First-principles data

Q: What does r2SCAN give for CuHgO5S (space group C2/c)?
A: The calculated band gap is 1.34 eV.

Task: estimate the the RPA on the spins' coupling (on r²SCAN+U's orbitals) result for O4SiV2 (space group Pnma).
Answer: RPA energy difference ΔE = E(AFM) − E(FM) -64 meV per magnetic atom